{"compound": "Ir4Cd", "space_group": "R-3m", "system": "(10-11) face, 7.1 Å slab", "method": "DFT-r2SCAN", "mean nearest-neighbour distance [angstrom]": 2.640, "vertical distance between the film's topmost and bottommost nuclei [angstrom]": 6.046, "smallest interatomic separation [angstrom]": 2.585}
{"compound": "B20 FeSi", "system": "(001) face, 8.8 Å slab", "method": "PET-OMat-S+D3(BJ) (machine-learned potential)", "surface formation energy [J m⁻²]": 3.0}